{"compound": "ScSb3Te6", "system": "two-dimensional crystal", "method": "r²SCAN+rVV10", "remark": "doubtful: it includes the strain energy of another functional's geometry", "energy of mixing from Sc2Te3 and Sb2Te3 as such sheets [meV/atom]": -4.264}